{"compound": "(001)-oriented CoTiSi surface", "space_group": "Pnma, No. 62", "system": "10.3 Å film", "method": "MACE-MPA-0 (machine-learned potential)", "surface energy σ [J m⁻²]": 2.77}
{"compound": "(10-10)-oriented wurtzite indium arsenide surface", "space_group": "P6₃mc, No. 186", "system": "11.3 Å film", "method": "MACE-MPA-0 (machine-learned potential)", "surface energy σ [J m⁻²]": 0.44, "measured": "InAs (F-43m): surface energy 0.43 J/m² (single crystal, (110) face, indentation)"}
{"compound": "Ta2NbN3", "space_group": "Amm2", "system": "(010) surface, 8.8 Å film", "method": "MACE-MPA-0 (machine-learned potential)", "surface energy σ [J m⁻²]": 2.58}
{"compound": "(10-10)-oriented Zr₂CN surface", "space_group": "R-3m, No. 166", "system": "5.6 Å film", "method": "LDA", "remark": "doubtful: it includes the strain energy of another functional's geometry", "surface energy σ [J m⁻²]": 3.59}
{"compound": "TiVCo2Si2", "space_group": "P21/m", "system": "(010) surface, 5.4 Å film", "method": "MACE-MPA-0 (machine-learned potential)", "surface energy σ [J m⁻²]": 2.59}
{"compound": "(110)-oriented calcium bromide chloride surface", "space_group": "P2/m, No. 10", "system": "7.1 Å film", "method": "LDA", "remark": "doubtful: it includes the strain energy of another functional's geometry", "surface energy σ [J m⁻²]": 0.38}
{"compound": "(110)-oriented Co₂VSi surface", "space_group": "Fm-3m, No. 225", "system": "4.0 Å film", "method": "RPBE", "remark": "doubtful: it includes the strain energy of another functional's geometry", "surface energy σ [J m⁻²]": 1.95}
{"compound": "CdHgTe2", "space_group": "Pmc21", "system": "(110) surface, 8.0 Å film", "method": "PBEsol", "surface energy σ [J m⁻²]": 0.18}
{"compound": "Zn2Al5", "space_group": "C2/m", "system": "(001) surface, 8.3 Å film", "method": "rSCAN", "remark": "doubtful: it includes the strain energy of another functional's geometry", "surface energy σ [J m⁻²]": 0.99}
{"compound": "HfZrSi2", "space_group": "P21/m", "system": "(100) surface, 10.6 Å film", "method": "PBE", "surface energy σ [J m⁻²]": 1.80}
{"compound": "(11-20)-oriented YKS₂ surface", "space_group": "R-3m, No. 166", "system": "8.1 Å film", "method": "PBEsol", "remark": "doubtful: it includes the strain energy of another functional's geometry", "surface energy σ [J m⁻²]": 0.70}
{"compound": "PtPd3Ni2Si3", "space_group": "Amm2", "system": "(010) surface, 5.3 Å film", "method": "r2SCAN", "surface energy σ [J m⁻²]": 1.98}
{"compound": "(010)-oriented InYB₂N₄ surface", "space_group": "Cm, No. 8", "system": "5.8 Å film", "method": "PET-OMAD-S+D3(BJ) (machine-learned potential)", "surface energy σ [J m⁻²]": 0.96}
{"compound": "Al2PAs", "space_group": "R3m", "system": "(11-20) surface, 6.0 Å film", "method": "SCAN", "remark": "doubtful: it includes the strain energy of another functional's geometry", "surface energy σ [J m⁻²]": 1.01}
{"compound": "(101)-oriented Fe₂GdSb₂ surface", "space_group": "I4/mmm, No. 139", "system": "7.5 Å film", "method": "PET-OMat-S (machine-learned potential)", "surface energy σ [J m⁻²]": 0.58}
{"compound": "(100)-oriented Si₂CN₄ surface", "space_group": "Aea2, No. 41", "system": "13.8 Å film", "method": "PBE", "surface energy σ [J m⁻²]": 1.21}
{"compound": "(010)-oriented TiGeSi surface", "space_group": "Fdd2, No. 43", "system": "10.8 Å film", "method": "PBE", "remark": "doubtful: it includes the strain energy of another functional's geometry", "surface energy σ [J m⁻²]": 1.66}
{"compound": "α-ZrSi", "space_group": "Pnma", "system": "(100) surface, 7.0 Å film", "method": "PBEsol", "remark": "doubtful: it includes the strain energy of another functional's geometry", "surface energy σ [J m⁻²]": 2.62}
{"compound": "Al2NP", "space_group": "R-3m", "system": "(11-20) surface, 4.7 Å film", "method": "LDA", "remark": "doubtful: it includes the strain energy of another functional's geometry", "surface energy σ [J m⁻²]": 1.28}
{"compound": "(010)-oriented Al₂RuN₃ surface", "space_group": "Pmmn, No. 59", "system": "4.2 Å film", "method": "PBE", "remark": "doubtful: it includes the strain energy of another functional's geometry", "surface energy σ [J m⁻²]": 1.11}
{"compound": "(100)-oriented AlIn₂NAs₂ surface", "space_group": "Imm2, No. 44", "system": "5.8 Å film", "method": "SevenNet-0 (machine-learned potential)", "surface energy σ [J m⁻²]": 0.44}
{"compound": "(11-20)-oriented HgZnTe₂ surface", "space_group": "R3m, No. 160", "system": "11.3 Å film", "method": "PBE+D3(BJ)", "remark": "doubtful: it includes the strain energy of another functional's geometry", "surface energy σ [J m⁻²]": 0.32}
{"compound": "(110)-oriented L10 ZnNi surface", "space_group": "P4/mmm, No. 123", "system": "9.6 Å film", "method": "PBE", "surface energy σ [J m⁻²]": 1.60}
{"compound": "(11-20)-oriented VTl₂CS surface", "space_group": "P-6m2, No. 187", "system": "6.9 Å film", "method": "SevenNet-l3i5 (machine-learned potential)", "surface energy σ [J m⁻²]": 0.32}